DFT results

- gamma-Ca2SiO4 [Pnma]: the RPA on two polymorphs random phase approximation correction to the energy above the starting structure 0.0 meV per atom, RPA relative energy (starting structure as zero) 0.0 meV per atom